Calculated properties

We ran rev-vdW-DF2 on Si2H6 adsorbed on Ni/Si-terminated NiSi(111) precovered with 1.9 dmap per nm² (1.54 nm² cell, dmap: 1-dimethylamino-2-propoxide) (remark: this method missed its lab check on clean surfaces; an adsorbed state may be short-lived; the layer has a lower arrangement that the search missed) and found that its adsorption energy (negative if bound) is -0.44 eV.
When W(NtBu)2(NMe2)2 adsorbed on Ge(100)-(2×1), with one Cl on each dimer atom (molecular adsorption, coverage 0.39 nm⁻²) is calculated with rev-vdW-DF2//r2SCAN+rVV10 (remark: not checked against measurements; the gap nearly closes, so it's sensitive to the cell and method), the adsorption energy (negative if bound) is -0.55 eV.
When NH3 on the Al/Ru-terminated (110) surface of RuAl is calculated with rev-vdW-DF2 (remark: this method missed its lab check), the adsorption energy (negative if bound) is -1.07 eV.
When SiCl2I2 adsorbate on Mo5Si3(110), Si-terminated is calculated with r2SCAN+rVV10//rev-vdW-DF2 (remark: the same calculation in rev-vdW-DF2 missed its lab check), the adsorption energy (negative if bound) is -0.75 eV and the formation energy (against HCl(g), SiH4(g), HI(g) and H2(g)) is -3.74 eV.
When SiH2I2 adsorbed on Ru/Si-terminated CsCl-type RuSi(110) precovered with 12.3 O per nm² (0.97 nm² cell) is calculated with rev-vdW-DF2 (remark: this method missed its lab check on clean surfaces; the surface itself rearranges; the layer rearranges into a lower form than its reference; it may split as it lands; the search may have missed a lower arrangement of the layer; may include a further rebuilding of the surface), the adsorption energy (negative if bound) is -0.60 eV.
We ran RPBE-D3//r2SCAN+rVV10 on H2 adsorbed on bare rutile-phase SnO2(110) (molecular adsorption, coverage 0.78 nm⁻²) (remark: depends on the slab's thickness; at best metastable, as a reacted form is lower in r2SCAN+rVV10) and found that its adsorption energy (negative if bound) is -0.13 eV.
When CF4 on the unpassivated (111) face of bixbyite-phase Y2O3 (molecular adsorption, coverage 0.52 nm⁻²) is calculated with r2SCAN+rVV10 (remark: not checked against measurements), the adsorption energy (negative if bound) is -0.42 eV.
When Al(dmap)(CH3)2 adsorbed on Al/Ni-terminated NiAl(110) precovered with 2.4 dmap per nm² (1.64 nm² cell, dmap: 1-dimethylamino-2-propoxide) is calculated with RPBE//rev-vdW-DF2 (remark: the same calculation in rev-vdW-DF2 missed its lab check on clean surfaces; the layer has a lower arrangement that the search missed), the adsorption energy (negative if bound) is 0.29 eV.
We ran RPBE-D3//r2SCAN+rVV10 on HNEt2 adsorbed on Si(111), with one H on each top Si atom (molecular adsorption, coverage 0.87 nm⁻²) (remark: not checked against measurements) and found that its adsorption energy (negative if bound) is -0.33 eV.
When BH2OC(CF3)(CHC(CF3)(O))/Rh(100) is calculated with rev-vdW-DF2 (remark: this method missed its lab check; a lower, chelated state may have been missed; some starts fell apart, so it may be short-lived), the adsorption energy (negative if bound) is -2.55 eV and the formation energy (against BH3(g), H2O(g), CH4(g), HF(g) and H2(g)) is 5.63 eV.
When SiCl2 adsorbed on bare monoclinic ZrO2(-111) (coverage 0.75 per nm², intact) is calculated with r2SCAN+rVV10 (remark: not checked against measurements), the adsorption energy (negative if bound) is -3.07 eV.
We ran rev-vdW-DF2 on CH3 adsorbed on Ni-terminated δ-Ni2Si(100) (axes b < a < c) precovered with 5.7 Cl per nm² (slab area 1.05 × 10⁻¹⁴ cm² per cell) (remark: this method missed its lab check on clean surfaces) and found that its adsorption energy (negative if bound) is -2.23 eV and its change in adsorption energy from the clean surface (positive if weaker) is -0.05 eV.
We ran RPBE-D3//r2SCAN+rVV10 on Ta(NMe2)5 adsorbed on GaN(0001), with OH on three in four of the top Ga atoms and H2O on the rest (molecular adsorption, coverage 0.95 nm⁻²) (remark: not checked against measurements; the slab has an unscreened polarization field; the surface is metastable, as it has a lower form) and found that its adsorption energy (negative if bound) is -0.73 eV.
We ran ωB97M-V//r2SCAN+rVV10 on O3 on (2×2)-reconstructed GaAs(100) terminated in As–S bonded pairs (molecular adsorption, coverage 0.78 nm⁻²) (remark: not checked against measurements; at best metastable, as a reacted form is lower in r2SCAN+rVV10) and found that its adsorption energy (negative if bound) is -1.76 eV.
When XeF2 adsorbed on bare MgO(100) (coverage 0.71 per nm², intact) is calculated with ωB97M-V//r2SCAN+rVV10 (remark: not checked against measurements; at best metastable, as a reacted form is lower in r2SCAN+rVV10), the adsorption energy (negative if bound) is -0.52 eV.
We ran optB88-vdW//rev-vdW-DF2 on Al(iPr-amd)I2 adsorbed on Al/Cu-terminated θ-CuAl2(101) (iPr-amd: N,N'-diisopropylacetamidinate) (remark: the same calculation in rev-vdW-DF2 missed its lab check; some starts fell apart, so it may be short-lived) and found that its adsorption energy (negative if bound) is -1.46 eV and its formation energy (against Al(s), CH4(g), NH3(g), HI(g) and H2(g)) is 1.44 eV.
We ran optB88-vdW//rev-vdW-DF2 on SiH4 on Ru(0001) with 3.1 Me-amd nm⁻² preadsorbed (1.59 nm² cell, Me-amd: N,N'-dimethylacetamidinate) (remark: the same calculation in rev-vdW-DF2 missed its lab check on clean surfaces; an adsorbed state may be short-lived; it may split as it lands) and found that its adsorption energy (negative if bound) is -1.55 eV.
We ran r2SCAN+rVV10//rev-vdW-DF2 on cyclo[C(CH2)CHCHCHCH] on O-covered Ir(211), θ(O) = 3.7 nm⁻² (slab area 1.09 × 10⁻¹⁴ cm² per cell) (remark: the same calculation in rev-vdW-DF2 missed its lab check on clean surfaces) and found that its adsorption energy (negative if bound) is -3.76 eV and its change in adsorption energy from the clean surface (positive if weaker) is 0.83 eV.
When CH3OH adsorbed on Mo(110) with an Cl precoverage of 8.9 nm⁻² (slab area 1.12 × 10⁻¹⁴ cm² per cell) is calculated with r2SCAN+rVV10//rev-vdW-DF2 (remark: the same calculation in rev-vdW-DF2 missed its lab check on clean surfaces), the adsorption energy (negative if bound) is -0.24 eV.
We ran RPBE-D3//r2SCAN+rVV10 on dicobalt hexacarbonyl tert-butylacetylene adsorbed on hydroxylated hexagonal La2O3(0001), with 10.0 OH per nm² (molecular adsorption, coverage 0.83 nm⁻²) (remark: not checked against measurements; one of several forms of this termination; the surface is metastable, as it has a lower form; a bond of the surface opens) and found that its adsorption energy (negative if bound) is -1.23 eV.
When SiH2I2 on the Si-terminated PtSi(011) surface (axes b < a < c) with a precoverage of 17.7 Pt per nm² (slab area 1.58 × 10⁻¹⁴ cm² per cell) is calculated with r2SCAN+rVV10//rev-vdW-DF2 (remark: the same calculation in rev-vdW-DF2 missed its lab check on clean surfaces; an adsorbed state may be short-lived; it may split as it lands), the adsorption energy (negative if bound) is -1.48 eV and the change in adsorption energy from the clean surface (positive if weaker) is -0.84 eV.
We ran rev-vdW-DF2 on Ti(N(CH3)2)2Cl2 adsorbed on Al-terminated γ-TiAl(110) precovered with 5.8 C2H5 per nm² (slab area 1.37 × 10⁻¹⁴ cm² per cell) (remark: this method missed its lab check on clean surfaces; the surface itself rearranges; may include a further rebuilding of the surface) and found that its adsorption energy (negative if bound) is -0.57 eV.
When HNMe2 adsorbed on α-cristobalite SiO2(101) with 4.9 OCH3 per nm² (molecular adsorption, coverage 0.61 nm⁻²) is calculated with ωB97M-V//r2SCAN+rVV10 (remark: not checked against measurements; distant slab atoms move, so it may depend on the cell's size), the adsorption energy (negative if bound) is -0.43 eV.
When Ru(acac)3 adsorbed on hydroxylated anatase TiO2(001), with 4.7 terminal OH per nm² (coverage 0.39 per nm², intact) is calculated with HSE06-D3//r2SCAN+rVV10 (remark: not checked against measurements; the gap nearly closes, so it's sensitive to the cell and method; the real surface's reconstruction is left out), the adsorption energy (negative if bound) is -1.57 eV.